Computed values

Ca3ZnAl3Ga2 (space group #189) by PBEsol → ΔHf -0.39 eV atom⁻¹
RbNa2AuO2 (space group #58) by HSE06 → ΔHf -1.04 eV atom⁻¹
CsRbLa2O4 (space group #187) by LDA (remark: doubtful: it includes the strain energy of another functional's geometry) → ΔHf -2.89 eV atom⁻¹
ordered Hf0.5Ti0.5Se2 (space group #10), P = 4 GPa by optB88-vdW → calculated band gap Eg 0.00 eV